Formula; Symmetry; Case; Theory; Remark; Result
elemental gallium (Ga); R-3m, rhombohedral; -2.25% equibiaxial strain in (0001), other strain components zero; BEEF-vdW; -; "density of states within about 0.4 eV of the Fermi level 0.306 states/eV per atom; mean in-plane stress, positive in tension -2.204 GPa"
Fe7SnAl4; P-3m1, trigonal; -; HSEsol; -; "density of states within about 0.4 eV of the Fermi level 0.302 states/eV per atom; spin polarisation near the Fermi level -42.51 %; largest spin moment on one atom 2.977 μB"
La2YMn4Sn4; Immm, orthorhombic; -; PBEsol+SOC; not the ground state; "density of states within about 0.4 eV of the Fermi level 1.012 states/eV per atom; largest spin moment on one atom 3.254 μB; largest orbital moment on one atom, in size 0.017 μB"
Pb3V2O7; I4/mmm, tetragonal; -; SOGGA11; -; "density of states within about 0.4 eV of the Fermi level 0.410 states/eV per atom; spin polarisation near the Fermi level 20.85 %; largest spin moment on one atom 0.418 μB"
Y4Co2Sn5; C2/m, monoclinic; -; SOGGA11; -; density of states within about 0.4 eV of the Fermi level 0.657 states/eV per atom
V2Pt2S6TeSe; Cm, monoclinic; at the lattice parameters of Nb2Pt2S6TeSe; mTASK; -; "density of states within about 0.4 eV of the Fermi level 0.276 states/eV per atom; spin polarisation near the Fermi level 43.62 %; largest spin moment on one atom 1.693 μB"
W4NiGaS8; F-43m, cubic; -; DFT-PBEsol; -; "density of states within about 0.4 eV of the Fermi level 0.440 states/eV per atom; shear modulus (Hill average) 41.13 GPa; Young's modulus (Hill average) 112.9 GPa; elastic constant C11 194.6 GPa; elastic constant C12 124.4 GPa; elastic constant C44 45.74 GPa"
Ca2NiO4; I4/mmm, tetragonal; treated as non-magnetic; mBEEF; -; density of states within about 0.4 eV of the Fermi level 0.621 states/eV per atom
Cr4AgHgSe8; F-43m, cubic; -; PBEsol+SOC; -; "density of states within about 0.4 eV of the Fermi level 0.325 states/eV per atom; largest spin moment on one atom 2.925 μB; largest orbital moment on one atom, in size 0.015 μB"
HfTi2PdNi3P4; Pm; at 2 GPa; DFT (r2SCAN); -; density of states within about 0.4 eV of the Fermi level 0.333 states/eV per atom
Lu3Sc3P2As3Sb; Cm, monoclinic; -; DFT-PBEsol; -; density of states within about 0.4 eV of the Fermi level 0.156 states/eV per atom
Ba3CaSn2O9; P-3m1, trigonal; -3% biaxial strain parallel to (10-10); DFT-PBEsol; -; "density of states within about 0.4 eV of the Fermi level 0.796 states/eV per atom; energy relative to the unstrained cell 15.82 meV/atom; mean in-plane stress, positive in tension -5.501 GPa"
Ba3Au2Zn2P4; P-3m1, trigonal; -3% biaxial strain parallel to (0001); hybrid DFT (HSE06); -; density of states within about 0.4 eV of the Fermi level 0.145 states/eV per atom
Cr2TaNbC4; R-3m, rhombohedral; R-3m ordering, 40% unlike pairs; DFT (r2SCAN); -; "density of states within about 0.4 eV of the Fermi level 0.344 states/eV per atom; spin polarisation near the Fermi level 31.03 %; largest spin moment on one atom 2.250 μB"
Hf2Ni4ZnGa; P-31m, trigonal; -; DFT-PBEsol; -; "density of states within about 0.4 eV of the Fermi level 0.595 states/eV per atom; energy relative to the P-3m1 order -0.179 meV/atom"
Ti5Ru6; Immm, orthorhombic; +1% biaxial strain parallel to (100); DFT (r2SCAN); -; "density of states within about 0.4 eV of the Fermi level 0.661 states/eV per atom; energy relative to the unstrained cell 2.483 meV/atom; mean in-plane stress, positive in tension 3.029 GPa"